| compound | case | method | quadrupole coupling eQVzz/h of ⁶⁹Ga [MHz] | net spin on the atom (in its Voronoi cell) [electrons] |
|---|---|---|---|---|
| wurtzite GaN | pair made of As substituting for N and Zn substituting for Ga, charge 0, spin 1/2, about Cs symmetry, nucleus: Ga with 4 N at 1.93 to 1.95 Å, 5.0 Å from the atom with the most spin, mean of 2 alike | PBEsol on HSE06 geometries | -4.95 | 0.004 |